Simulation summary

When MgZn5STe3Se2 (Pm) is calculated with DFT-HSE06, the average distance between Se and its 4 nearest neighbours is 2.516 Å and the average distance between Te and its 4 nearest neighbours is 2.647 Å.
When Sc5GeSe3S2 (Cm) is calculated with DFT-r2SCAN, the average distance between Se and its 4 nearest neighbours is 2.694 Å and the average distance between S and its 4 nearest neighbours is 2.650 Å.
We ran DFT-r2SCAN on Mg2Hg4SeS5 (P1) and found that its average distance between Se and its 4 nearest neighbours is 2.618 Å.
We ran DFT-PBEsol on Cs2NaLiTeSe (I212121) and found that its average distance between Se and its 4 nearest neighbours is 2.834 Å.
We ran DFT-HSE06 on Cd8Mg2SeSTe8 (P1) and found that its average distance between Se and its 4 nearest neighbours is 2.671 Å.
We ran DFT-HSE06 on AgAlSSe (Cc) and found that its average distance between Se and its 4 nearest neighbours is 2.535 Å.
We ran DFT-HSE06 on Mg12S10TeSe (C2) and found that its average distance between Se and its 4 nearest neighbours is 2.559 Å and its average distance between Te and its 4 nearest neighbours is 2.707 Å.
We ran DFT-r2SCAN on Ba2Cd2Se3SO16 (P1) and found that its average distance between Se and its 4 nearest neighbours is 1.657 Å.
When Fe4SeS5 (C2) is calculated with DFT-PBEsol, the average distance between Se and its 4 nearest neighbours is 2.321 Å and the average distance between S and its 4 nearest neighbours is 2.230 Å.
We ran DFT-HSE06 on ZnCd4Se2S3 (C2) and found that its average distance between Se and its 4 nearest neighbours is 2.606 Å and its average distance between S and its 4 nearest neighbours is 2.523 Å.
When RbNaCdTeSe (Ama2) is calculated with DFT-PBEsol, the average distance between Se and its 4 nearest neighbours is 2.783 Å.
We ran DFT-r2SCAN on In3Bi3SeS7 (Cm) and found that its average distance between Se and its 4 nearest neighbours is 2.844 Å and its average distance between S and its 4 nearest neighbours is 2.758 Å.
When MgZnSe2 (Pm) is calculated with DFT-HSE06, the average distance between Se and its 4 nearest neighbours is 2.522 Å.